First-principles data

According to PET-MAD-S 1.6+D3(BJ) (machine-learned potential), K3NaCu4S4 in C2/m has an incompressibility of 47 GPa.